DFT results

When orthorhombic SnPbGe2 (Pmc21, #26) is calculated with MACE-MPA-0 (machine-learned potential), the atomic volume is 30.2 Å^3/atom. When a sheet of CdF2 is calculated with DFT-LDA, the CBM depth below vacuum is 5.34 eV. Experiment gives TiS2 (P-3m1) a bulk modulus of 45.9 GPa. When TiS2 (C2/m) is calculated with GFN1-xTB (tight binding), the bulk modulus K is 66 GPa. When monoclinic La4PTe2S (P2/m, #10) is calculated with MACE-MPA-0 (machine-learned potential), the atomic volume is 30.1 Å^3/atom. We ran r2SCAN+rVV10 on monoclinic Mo4Rh8Co3Ru (Cm, #8) and found that its magnetization M is 0.27 μ_B/atom. We ran MS-PBEl on rhombohedral CoAl6 (R-3m, #166) (ferromagnetic) and found that its density of states N(E) averaged over approximately EF ± 0.4 eV is 0.425 states/eV per atom, its electron spin polarization in an energy window around EF is -13.86 % and its highest spin magnetic moment among all atomic sites is 0.822 Bohr magnetons. We ran MS0 on rhombohedral CdTi2C (R-3m, #166) (at the lattice parameters of MgTi2C) and found that its computed band gap is 0.00 eV. When triclinic YGaI2Cl2 (P-1, #2) (+2% equibiaxial strain in (001)) is calculated with HSE06 hybrid DFT (remark: doubtful), the direction-averaged hole mass mh (harmonic mean) is 0.812 mₑ.